Simulation summary

HSE06 ΔSCF on r²SCAN+rVV10 geometries gives a surface Ga atom (bonded to 3 O, and to Mo of the adsorbate; level with the adsorbate-free surface's top heavy atom) beside intact adsorbed Mo(CO)6 on bare β-Ga₂O₃ (010) surface (coverage 0.73 per nm²) (remark: its lab check passed, but had no case like this; the surface is metastable, as it has a lower form) a Ga 2p3/2 CLS relative to the substrate component of 0.78 eV. HSE06 ΔSCF on r²SCAN+rVV10 geometries predicts that a surface Ga atom (bonded to 3 O, and to N of the adsorbate; 1.1 Å below the adsorbate-free surface's top heavy atom) beside reacted SiH2(NEt2)2 (turned into C8H23N2Si (with H from the slab, on Ga and O)) on InGaZnO₄ (amorphous, 6.9 surface OH per nm²) (coverage 0.43 per nm²) (remark: its lab check passed, but had no case like this; one small patch, and a learned potential made the glass; the surface is metastable, as it has a lower form; other products may be lower) has a Ga 2p3/2 CLS relative to the substrate component of 0.45 eV. r²SCAN ΔSCF on r²SCAN+rVV10 geometries gives a surface Ga atom (bonded to 3 N, and to C of the adsorbate; 0.1 Å above the adsorbate-free surface's top heavy atom) beside reacted AlMe2(OiPr) (split into C4H10AlO (on Ga and N) and CH3 (on Ga)) on pristine GaN (101̄0) facet (coverage 1.01 per nm²) (remark: its lab check passed, but had no case like this; other products may be lower) a Ga 2p3/2 CLS relative to the substrate component of -0.05 eV, an initial-state component of the Ga 2p3/2 binding energy shift with respect to the substrate line of -0.17 eV and a screening component of the substrate-referenced gallium 2p3/2 binding-energy shift of 0.12 eV. PBEsol ΔSCF on r²SCAN+rVV10 geometries gives a surface Ga atom (bonded to 3 As, and to Cl of the adsorbate; 0.5 Å below the adsorbate-free surface's top heavy atom) beside intact adsorbed ZrCl4 on bare GaAs(110) (coverage 0.74 per nm²) (remark: its lab check passed, but had no case like this) a Ga 2p3/2 CLS relative to the substrate component of 0.19 eV.